According to DFT-PBEsol, the band of the skeletal bend at C bonded to three C and Ru (the 3rd highest in wavenumber of 4 such; 2 modes per cell) at the reacting site after the step O-H* + Ru(EtCp)(dmpd) → O-Ru(dmpd)* + EtCpH (dmpd = 2,4-dimethylpentadienyl) on alpha-cristobalite SiO₂ (101) surface carrying 4.9 × 10¹⁴ single silanols/cm² (1.6 nm² cell) (remark: such values missed their lab check in r2SCAN+rVV10; the product may have lower forms) has a harmonic wavenumber (intensity-weighted mean) of 535 cm-1.